PBEsol + Boltzmann transport with a constant mean free path predicts that monoclinic La$_{3}$Cd$_{2}$As$_{6}$ (space group #12) (crystal structure from r²SCAN, cell edges b, c, a in order of increasing length) (remark: the same calculation in r2SCAN missed its lab check; the mean Hall coefficient's sign depends on the scattering that is assumed; so anisotropic that a polycrystal's value can lie far from the mean; numerically unsure, as it hardly conducts in one direction) has a 295 K ordinary Hall coeff. (low field, avg. over directions, − for electrons, + for holes) of -15.2 ×10⁻¹⁰ m³/C.